- CoFe4Nd(21-32) in P-6m2, No. 187: r2SCAN meta-GGA surface energy 1.95 J/m2
- Ca8Ni(111) in Fm-3m, No. 225, ISPIN = 1: r2SCAN meta-GGA surface energy 0.45 J/m2